When the recoil ejection of SiF(NH2)2 from the surface of NH2/NH-terminated a-Si3N4, reconstructed, then dosed with HF at 5.2 nm⁻² (kick along the outward normal to the group SiF(NH2)2 as a whole, which has 1 Si-N bond to the surface and whose Si lies 1.87 Å below the highest atom, 1.16 nm² cell at 0 K) is calculated with r²SCAN molecular dynamics (remark: not checked against measurements; a learned potential made the glass), the estimated kinetic energy of outward center-of-mass motion of escaped SiF(NH2)2 for a recoil of 11.61 eV is 0.73 eV and the estimated kinetic energy of outward center-of-mass motion of escaped SiF(NH2)2 for a recoil of 12.52 eV is 2.06 eV.